SiH3(ads) on Br-precovered Mo(110) with an Br areal density of 6.2 × 10^14 cm⁻², periodic surface cell of 1.12 square nanometres
functional: rev-vdW-DF2
remark: an adsorbed state may be short-lived
d_min(Si–Mo), adsorbate Si to surface Mo: 2.50 Å
d_min(H–Mo), adsorbate H to surface Mo: 1.86 Å
longest Si–H bond in the adsorbed species: 1.69 Å